{"formula": "Cu2InGaS4", "sg": "I-4", "case": "-0.75% uniaxial strain along [110]", "xc": "GGA-PBEsol", "E_strained − E_unstrained [meV per atom]": 0.299, "uniaxial stress (tension positive) [GPa]": -0.655}
{"formula": "rocksalt BaO", "case": "under biaxial strain of -1% in the (001) plane", "xc": "r²SCAN", "E_strained − E_unstrained [meV per atom]": 2.286, "avg. in-plane stress (+ = tension) [GPa]": -1.557}
{"formula": "BiTeF", "sg": "P3m1", "case": "-0.8% uniaxial strain along [11-20]", "xc": "r²SCAN+D3(BJ)", "E_strained − E_unstrained [meV per atom]": 0.343, "uniaxial stress (tension positive) [GPa]": -0.548}
{"formula": "NaRb2P", "sg": "P6_3/mmc, #194", "case": "under biaxial strain of +1.5% in the (0001) plane", "xc": "GGA-PBEsol", "E_strained − E_unstrained [meV per atom]": 1.422, "avg. in-plane stress (+ = tension) [GPa]": 0.505}
{"formula": "γ-Ge3N4", "sg": "Fd-3m", "case": "+3% uniaxial strain along [111]", "xc": "GGA-PBEsol", "E_strained − E_unstrained [meV per atom]": 13.68, "uniaxial stress (tension positive) [GPa]": 14.46}
{"formula": "CdKSbCl6", "sg": "P312, #149", "case": "under biaxial strain of -1% in the (0001) plane", "xc": "SevenNet-0+D3(BJ) (machine-learned potential)", "E_strained − E_unstrained [meV per atom]": 0.606, "avg. in-plane stress (+ = tension) [GPa]": -0.320}
{"formula": "rhombohedral Al4C3", "case": "-1% [1-100] uniaxial strain", "xc": "LDA", "E_strained − E_unstrained [meV per atom]": 1.079, "uniaxial stress (tension positive) [GPa]": -2.979}
{"formula": "AlGa2As3", "sg": "P3m1, #156", "case": "under biaxial strain of +2.4% in the (0001) plane", "xc": "r²SCAN", "E_strained − E_unstrained [meV per atom]": 13.71, "avg. in-plane stress (+ = tension) [GPa]": 3.842}
{"formula": "ZnPt2ScLa", "sg": "I-4m2, #119", "case": "under biaxial strain of -1.5% in the (001) plane", "xc": "PET-OMAD-S (machine-learned potential)", "E_strained − E_unstrained [meV per atom]": 3.849, "avg. in-plane stress (+ = tension) [GPa]": -2.289}
{"formula": "tetragonal ZrO2", "case": "under biaxial strain of +1% in the (100) plane", "xc": "GGA-PBEsol", "E_strained − E_unstrained [meV per atom]": 1.748, "avg. in-plane stress (+ = tension) [GPa]": 2.788}
{"formula": "stannite-type SnHgCu2S4", "case": "under biaxial strain of -1.5% in the (001) plane", "xc": "r²SCAN", "E_strained − E_unstrained [meV per atom]": 2.167, "avg. in-plane stress (+ = tension) [GPa]": -1.095}
{"formula": "Hg5Se4Te", "sg": "R3m", "case": "+2.4% uniaxial strain along [0001], other dimensions held", "xc": "Stillinger-Weber (force field)", "E_strained − E_unstrained [meV per atom]": 4.014, "uniaxial stress (tension positive) [GPa]": 1.818}
{"formula": "Hg4Se3Te", "sg": "R3m", "case": "+1.2% biaxial strain in the (11-20) plane", "xc": "PET-MAD-S 1.6 (machine-learned potential)", "E_strained − E_unstrained [meV per atom]": 1.932, "avg. in-plane stress (+ = tension) [GPa]": 0.797}
{"formula": "HfS", "sg": "I41md", "case": "-3% biaxial strain in the (001) plane", "xc": "BEEF-vdW", "E_strained − E_unstrained [meV per atom]": 31.70, "avg. in-plane stress (+ = tension) [GPa]": -10.05}
{"formula": "Sn2AgYS4", "sg": "P2/m, #10", "case": "uniaxially strained by +2% along [001], zero transverse strain", "xc": "GGA-PBEsol", "E_strained − E_unstrained [meV per atom]": 3.279, "uniaxial stress (tension positive) [GPa]": 2.327}
{"formula": "NaCl-type InAs", "case": "-3% [110] uniaxial strain", "xc": "PET-MAD-S 1.6 (machine-learned potential)", "E_strained − E_unstrained [meV per atom]": 4.414, "uniaxial stress (tension positive) [GPa]": -2.172}
{"formula": "TiAgCuFr2S4", "sg": "C222, #21", "case": "uniaxially strained by +2% along [010], zero transverse strain", "xc": "GGA-PBEsol", "E_strained − E_unstrained [meV per atom]": 1.604, "uniaxial stress (tension positive) [GPa]": 0.975}
{"formula": "YInGe2O7", "sg": "C2", "case": "-1% biaxial strain in the (001) plane", "xc": "r²SCAN+rVV10+SOC", "E_strained − E_unstrained [meV per atom]": 1.533, "avg. in-plane stress (+ = tension) [GPa]": -1.868}
{"formula": "LiGaSSe", "sg": "I212121", "case": "-3% biaxial strain in the (010) plane", "xc": "SevenNet-0 (machine-learned potential)", "E_strained − E_unstrained [meV per atom]": 6.992, "avg. in-plane stress (+ = tension) [GPa]": -1.736}
{"formula": "CdLa3O", "sg": "Pm-3m", "case": "+1% uniaxial strain along [110]", "xc": "PET-MAD-S 1.6 (machine-learned potential)", "E_strained − E_unstrained [meV per atom]": 0.713, "uniaxial stress (tension positive) [GPa]": 0.855}
{"formula": "In4AlSb3P2", "sg": "Cm", "case": "+1% biaxial strain in the (001) plane", "xc": "PET-OMAD-S (machine-learned potential)", "E_strained − E_unstrained [meV per atom]": 1.273, "avg. in-plane stress (+ = tension) [GPa]": 0.690}
{"formula": "GaInTe", "sg": "P3m1, #156", "case": "uniaxially strained by +2% along [0001], zero transverse strain", "xc": "PET-OMAD-S (machine-learned potential)", "E_strained − E_unstrained [meV per atom]": 1.584, "uniaxial stress (tension positive) [GPa]": 0.933}
{"formula": "NaMg2AlS4", "sg": "I-42m", "case": "+1.2% biaxial strain in the (100) plane", "xc": "PET-OMat-S (machine-learned potential)", "E_strained − E_unstrained [meV per atom]": 1.171, "avg. in-plane stress (+ = tension) [GPa]": 0.665}
{"formula": "Sc2O2S", "sg": "P-3m1, #164", "case": "-3% [0001] uniaxial strain", "xc": "r²SCAN", "E_strained − E_unstrained [meV per atom]": 7.965, "uniaxial stress (tension positive) [GPa]": -6.066}